Task: estimate the r2SCAN ΔSCF on r2SCAN+rVV10 geometries result for a C atom (in C4H9S; bonded to 2 H, C and S) of reacted BuSH (split into C4H9S (on Si) and H (on Si)) on clean NiSi(010) surface (indexed in Pnma with b as the shortest axis) (adsorbed at a surface density of 0.89 × 10¹⁴ per cm²) (remark: not checked against measurements; the thin slab distorts; the surface is metastable, as it has a lower form; other products may be lower).
Answer: core-level C 1s binding-energy shift (relative to C bonded to 2 H, C and S in gaseous BuSH, after adding the adsorbate-free surface's work function) -1.67 eV, initial-state part of the C 1s shift (relative to C bonded to 2 H, C and S in gaseous BuSH, after adding the adsorbate-free surface's work function) 1.02 eV and final-state (screening) part of the C 1s shift (relative to C bonded to 2 H, C and S in gaseous BuSH, after adding the adsorbate-free surface's work function) -2.69 eV

Task: estimate the PBEsol on HSE06 geometries result for the (Cd(Ga) + Mg(Ga)) complex in wurtzite GaN (charge 0, spin 1, about Cs symmetry, nucleus: Ga with 4 N at 1.92 to 1.94 Å, 1.92 Å from the atom with the most spin, mean of 2 alike) (remark: the isotropic part lacks core polarization).
Answer: Fermi contact term for ⁶⁹Ga -35.2 MHz and anisotropic part (A∥ − a_iso)/2 of the ⁶⁹Ga hyperfine interaction -0.86 MHz

Q: What does HSE06-D3(BJ)//r2SCAN+rVV10 give for the reaction Si-H* + Ge(OEt)4 → Si-Ge(OEt)3* + EtOH (ligand exchange on a hydrogen-ended surface) on Si(100)-(2×1) with a monolayer of hydrogen (one H on every dimerized Si) (periodic cell with a 1.18 nm² cross section) (remark: its k-points omit Γ, so the gap may be too wide)?
A: The theoretical gap between the highest occupied and lowest unoccupied levels of the unreacted thin slab (surface states included) is 2.12 eV, the highest occupied level of the slab relative to the vacuum level before the reaction is -5.50 eV, the E_LUMO − E_vac of the slab before reaction is -3.38 eV, the theoretical energy gap of the reacted thin slab including surface states once any gaseous product has left is 2.13 eV, the slab HOMO energy vs. vacuum after reaction (any gas-phase product removed) is -5.39 eV and the energy of the slab's lowest unoccupied state relative to the vacuum level after reaction and removal of any gas-phase product is -3.27 eV.

Q: What does PBEsol on HSE06 geometries give for N on O's site next to Si on Hf's site in HfSiO4 (I41/amd) (charge -2, spin 1/2, about C1 symmetry)?
A: The summed spin population Σρ(Hf) is 0.02 electrons, the summed spin population Σρ(N) is 0.07 electrons, the summed spin population Σρ(O) is 0.30 electrons and the summed spin population Σρ(Si) is 0.61 electrons.

Task: estimate the r2SCAN on HSE06 geometries result for the (Sc(Hf) + V(O)) complex in ordered Hf0.5Zr0.5O2 (Pc) (polar orthorhombic phase, Hf and Zr in alternate (001) planes, charge +2, spin 1/2, on the O site with 2 Hf and 1 Zr at a mean 2.11 Å, about C1 symmetry, nucleus: Sc with 6 O at 2.05 to 2.24 Å, part of the defect, 2.24 Å from the atom with the most spin).
Answer: spin density integrated over the atom's Voronoi cell -0.009 electrons

Task: estimate the r2SCAN-D4//ωB97X-D3(BJ) result for the gas-phase dissociative ionization e⁻ + CrO2H(NMe2) → CrO2H⁺ (rearranged) + NMe2 + 2 e⁻ (remark: not checked against measurements; the double hybrid and the other functionals disagree).
Answer: minimum energy thermochemically required for the reaction at 0 K 11.18 eV

Q: What does optB88-vdW//rev-vdW-DF2 give for CH3C(CH)O on Ir(100) (remark: the same calculation in rev-vdW-DF2 missed its lab check)?
A: The formation energy relative to CH4(g), H2O(g) and H2(g) is 1.81 eV.

Task: estimate the PBEsol result for a random distribution of Cl on the Zr sublattice of ZrAl3 (I4/mmm) (Strukturbericht D023, 5.8 defects/100 lattice sites = 23% of Zr sites) (remark: many defects may have changed form on relaxing).
Answer: density of states at the Fermi level 0.29 states/(eV atom)

Task: estimate the CCSD(T)//ωB97X-D3(BJ) result for the gas-phase dissociative electron attachment e⁻ + AsMe2(tBu) → AsMe(tBu)⁻ + CH3 (remark: not checked against measurements).
Answer: minimum energy thermochemically required for the reaction at 0 K 1.84 eV

Q: What does RPBE//r2SCAN+rVV10 give for the etch step (*N)(*O)2Si(NH2) + HF(g) + NH3(g) → (*O)2SiF(NH2) + *NH + NH3(g) (HF breaking the Si-N back bond, with NH3 as the proton's relay) on amorphous Si2N2O with 1.7 NH2, 3.4 OH and 3.4 NH per nm² (at the Si that starts bonded to O at 1.63, O at 1.64, N at 1.71 and N at 1.72 Å, whose 1.72 Å bond breaks, 1.18 nm² cell) (remark: not checked against measurements; a proton is already shared or passed in the adsorbed state; one patch of a glass that a learned potential made; one site of one small amorphous model; other bonds change too; the surface is metastable, as it has a lower form)?
A: The total binding energy of the two coadsorbed reactants relative to the free molecules and surface (negative if bound) is -0.78 eV.

Q: What does r2SCAN give for La on Hf's site next to S on O's site in monoclinic HfO2 (P21/c) (charge -1, on the O site with 3 Hf at 2.04 to 2.14 Å, atom: O with 2 Hf at 1.97 to 2.09 Å and 1 La at 2.25 Å, 2.2 Å from the defect)?
A: The QTAIM atomic charge of O in the ground state is -1.29 e and the Bader charge difference Δq of O (defective minus pristine crystal) is 0.00 e.

Task: estimate the r2SCAN ΔSCF on r2SCAN+rVV10 geometries result for a C atom (bonded to 2 H, O and C; one of 5 alike) of intact adsorbed Ta(OEt)5 on hydroxylated α-Al2O3(0001) slab carrying 15.3 bridging OH groups per square nanometer of surface (adsorbed at a surface density of 0.73 × 10¹⁴ per cm²) (remark: its lab check passed, but had no case like this).
Answer: C 1s core-level binding energy (CLBE, from the surface's pre-adsorption vacuum level, aligned to one measured peak) 290.72 eV

Q: What does TASK on r2SCAN geometries give for Mo_Zn-doped MgZnO2 (Pmc21) at 6.25% site fraction, 1.3×10²¹ Mo/cm³ (ordered alloy, periodic array of neutral dopants, at the undoped r2SCAN lattice, site symmetry 1, no spin-orbit coupling) (remark: not checked against measurements)?
A: The theoretical Eg (undoped host) is 3.779 eV.

Task: estimate the PBE0-D3(BJ)//ωB97X-D3(BJ) result for the gas-phase dissociative ionization e⁻ + Si(GeH3)(NMe2)3 → Si(NMe2)3⁺ + GeH3 + 2 e⁻ (remark: not checked against measurements).
Answer: minimum energy thermochemically required for the reaction at 0 K 8.11 eV

Task: estimate the transition-state theory on RPBE result for a single Cr atom adsorbed at a close-packed step of Ni(100) (remark: the same calculation in r2SCAN+rVV10 missed its lab check on barriers).
Answer: Γ_edge per path for hops along the step foot at 25 °C 1.1e+08 s⁻¹, Γ_edge per path for hops along the step foot at 100 °C 9e+08 s⁻¹, Γ_edge per path for hops along the step foot at 250 °C 9.4e+09 s⁻¹ and Γ_edge per path for hops along the step foot at 400 °C 3.5e+10 s⁻¹

Q: What does r2SCAN give for diffusion of the pair of substitutional Ag and a vacancy on Al sites in bulk CsCl-type IrAl (remark: not checked against measurements)?
A: The activation energy for migration is 2.81 eV.